Simulation summary

* monoclinic zirconia [P2_1/c], C–La complex (CO–LaZr), charge +3, on the O site with 3 Zr at 2.05 to 2.16 Å, atom: O with 1 C at 1.32 Å, 2 Zr at 2.30 to 2.32 Å and 1 La at 2.46 Å, 1.3 Å from the defect: DFT (r2SCAN) QTAIM atomic charge of O in the ground state -1.32 e, shift in the QTAIM atomic charge of O from its value in the defect-free crystal -0.02 e
* aminated monoclinic HfO2(001) with 3.8 × 10¹⁴ cm⁻² bridging NH2 and 3.8 × 10¹⁴ cm⁻² bridging OH, O atom (in C6O6W; bonded to C; 4.7 Å above the adsorbate-free surface's top heavy atom) of reacted W(CO)6 (turned into C6H2NO6W (with NH2 from the slab, on Hf)), coverage 0.95 per nm²: r2SCAN on r2SCAN+rVV10 geometries (remark: the surface is metastable, as it has a lower form; other products may be lower) atoms-in-molecules (AIM) charge on O in the ground state -1.16 e, Bader atomic charge q(O) in the core-hole final state, hole charge counted -0.69 e, Bader electrons gained by the adsorbate upon core-hole creation (overestimates the charge transfer) 0.15
* HZO (HfZrO4) [Pc], Sc–Y complex (ScHf–YHf), polar orthorhombic phase, Hf and Zr in alternate (001) planes, charge 0: DFT (r2SCAN) O Bader charge (one atom, 1.3 Å from the defect center) -1.34 e, O Bader charge (one atom, 1.4 Å from the defect center) -1.35 e, O Bader charge (one atom, 2.5 Å from the defect center) -1.32 e, O Bader charge (one atom, 2.8 Å from the defect center) -1.36 e, O Bader charge (one atom, 2.9 Å from the defect center) -1.34 e, 2-atom average of the O net atomic charge (Bader) at 3.0 Å from the defect center -1.33 e
* hexagonal La2O3(0001) hydroxylated to 10.0 OH groups/nm², surface O atom (bonded to 3 La, and to B of the adsorbate; 0.8 Å below the adsorbate-free surface's top heavy atom) beside reacted B2H6 (rearranged), coverage 0.83 per nm²: r2SCAN on r2SCAN+rVV10 geometries (remark: one of several forms of this termination; the surface is metastable, as it has a lower form; other products may be lower; a little less sure, as it converged slowly) Bader atomic charge q(O) in the core-hole final state, hole charge counted -0.91 e
* low-cristobalite SiO2 (101) facet terminated by single silanols at 4.9/nm², surface O atom (bonded to Si, and to B of the adsorbate; 0.3 Å below the adsorbate-free surface's top heavy atom) beside the adsorbed product of the step O-H* + BBr3 → O-BBr2* + HBr, coverage 0.61 per nm²: r2SCAN on r2SCAN+rVV10 geometries (remark: the product may have lower forms) atoms-in-molecules (AIM) charge on O in the ground state -1.61 e, Bader atomic charge q(O) in the core-hole final state, hole charge counted -0.93 e